First-principles data

Mg-doped wurtzite ZnS with Mg on 4.17% of cation sites, cell relaxed to zero stress, single Zn₄₆Mg₂S₄₈ SQS, all units switched together via the layered hexagonal phase by DFT (r2SCAN) → spontaneous polarization P_s (half the switched charge along c) 63.2 μC/cm2